Simulation summary

| Crystal | Space group | Theory | Volume [Å³/atom] |
|---|---|---|---|
| cubic Sr$_3$CaS$_4$ | Pm$\bar{3}$m, No. 221 | PET-OMAD-S (machine-learned potential) | 25.6 |